Computed values

When Ce_W in tungsten trioxide (P2_1/c) is calculated with r2SCAN with HSE06 band edges (remark: not checked against measurements), the zero-phonon line energy E_ZPL for capture of a hole by the defect with charge -1 is 1.79 eV.

We ran r2SCAN with HSE06 band edges on Co on In's site in InAlP2 (P-4m2) (remark: this method missed its lab check on levels) and found that its ZPL energy for electron capture by the 0 charge state is 1.67 eV, its structural relaxation energy after a defect of charge 0 captures an electron is 0.19 eV, its mean phonon energy E_ph for capture of an electron by the 0 charge state is 37 meV, its Huang–Rhys factor (lower bound) for electron capture in the 0 charge state is 5.0, its classical barrier for electron capture by multiphonon emission at a center of charge 0 is 2.94 eV and its full width at half maximum of the emission band at 300 K for electron capture at charge 0 is 0.25 eV.

We ran hybrid DFT (HSE06) on Co_i in 1T-hafnium disulfide (P-3m1) (remark: a lower state may be missing; this method missed its lab check on levels) and found that its zero-phonon line energy E_ZPL for capture of a hole by the defect with charge +1 is 0.97 eV, its d_FC (hole capture, initial charge state +1) is 0.45 eV, its mean phonon energy of the q → q + 1 hole-capture transition with q = +1 is 24 meV, its Huang–Rhys factor (lower bound) for hole capture in the +1 charge state is 19.0, its classical hole capture barrier (q = +1) is 0.15 eV and its PL peak position for radiative hole capture by the +1 charge state is 0.52 eV.

When La_Si in silicon carbodiimide nitride (Aea2) is calculated with hybrid DFT (HSE06) (remark: the carriers may be the host's own; not checked against measurements), the ZPL energy for electron capture by the 0 charge state is 4.65 eV, the structural relaxation energy after a defect of charge 0 captures an electron is 1.18 eV, the mean phonon energy E_ph for capture of an electron by the 0 charge state is 88 meV, the classical barrier for electron capture by multiphonon emission at a center of charge 0 is 2.56 eV, the PL peak position for radiative electron capture by the 0 charge state is 3.47 eV and the full width at half maximum of the emission band at 300 K for electron capture at charge 0 is 0.78 eV.

We ran r2SCAN with HSE06 band edges on Cd on Y's site in YAl3N4 (Cm) (an ordered alloy) (remark: this method missed its lab check on levels) and found that its ZPL energy for electron capture by the 0 charge state is 2.49 eV, its structural relaxation energy after a defect of charge 0 captures an electron is 0.52 eV, its mean phonon energy E_ph for capture of an electron by the 0 charge state is 70 meV, its Huang–Rhys factor (lower bound) for electron capture in the 0 charge state is 7.4, its classical barrier for electron capture by multiphonon emission at a center of charge 0 is 1.87 eV and its full width at half maximum of the emission band at 300 K for electron capture at charge 0 is 0.48 eV.

When interstitial W in zinc-blende ZnS (F-43m) is calculated with DD-RSH-CAM (remark: a lower state may be missing; this method missed its lab check on levels), the zero-phonon line energy E_ZPL for capture of a hole by the defect with charge +1 is 2.38 eV, the d_FC (hole capture, initial charge state +1) is 0.34 eV, the mean phonon energy of the q → q + 1 hole-capture transition with q = +1 is 31 meV, the Huang–Rhys factor (lower bound) for hole capture in the +1 charge state is 10.9, the classical hole capture barrier (q = +1) is 3.08 eV and the PL peak position for radiative hole capture by the +1 charge state is 2.04 eV.

We ran hybrid DFT (HSE06) on Pt_i in ordered Ga0.75Al0.25P (P-43m) (atomically ordered alloy) (remark: a lower state may be missing; this method missed its lab check on levels) and found that its ZPL energy for electron capture by the +1 charge state is 1.80 eV, its structural relaxation energy after a defect of charge +1 captures an electron is 0.28 eV, its mean phonon energy E_ph for capture of an electron by the +1 charge state is 28 meV, its Huang–Rhys factor (lower bound) for electron capture in the +1 charge state is 10.0, its classical barrier for electron capture by multiphonon emission at a center of charge +1 is 2.04 eV and its PL peak position for radiative electron capture by the +1 charge state is 1.52 eV.

When Ag_Nb in trigonal lithium niobate is calculated with DD-RSH-CAM, the zero-phonon line energy E_ZPL for capture of a hole by the defect with charge -4 is 3.49 eV, the d_FC (hole capture, initial charge state -4) is 1.17 eV, the mean phonon energy of the q → q + 1 hole-capture transition with q = -4 is 75 meV, the Huang–Rhys factor (lower bound) for hole capture in the -4 charge state is 15.7, the classical hole capture barrier (q = -4) is 1.14 eV and the PL peak position for radiative hole capture by the -4 charge state is 2.32 eV.